Simulation summary

Crystal, Space group, Case, Functional, Remark, Surface formation energy [J/m²]
BaMgBiH, P4/nmm, "(100) surface, 9.4 Å film", r2SCAN+SOC, doubtful: it includes the strain energy of another functional's geometry, 0.6
FeTi2 (101), I4/mmm, film thickness 8.4 Å, r²SCAN, -, 2.5
RuWB4 (11-20), P-6m2, film thickness 5.8 Å, r²SCAN, -, 3.2
FeIr2Rh, I-4m2, "(100) surface, 7.5 Å film", BEEF-vdW, doubtful: it includes the strain energy of another functional's geometry, 2.6
Au4Ti (101), I4/m, film thickness 13.5 Å, HSE, doubtful: it includes the strain energy of another functional's geometry, 1.6
CoRh8 (001), I4/mmm, film thickness 7.5 Å, HISS, not the ground state; doubtful: it includes the strain energy of another functional's geometry, 1.6
HfSc5N4 (100), C2/m, film thickness 20.2 Å, GGA-PBEsol, -, 1.2
NbW2Mo4, I4mm, "(100) surface, 4.7 Å film", HSE, doubtful: it includes the strain energy of another functional's geometry, 4.0
CuRh3 (11-20), R-3m, film thickness 5.3 Å, HSE, doubtful: it includes the strain energy of another functional's geometry, 2.5
V2GeO6 (100), C2/m, film thickness 6.9 Å, MACE-MPA-0 (machine-learned potential), -, 0.5
CsCaSbCl6, P312, "(11-20) surface, 10.5 Å film", MACE-MPA-0 (machine-learned potential), -, 0.2
CaY5Ru4, P4/mmm, "(101) surface, 10.0 Å film", HSE, doubtful: it includes the strain energy of another functional's geometry, 1.7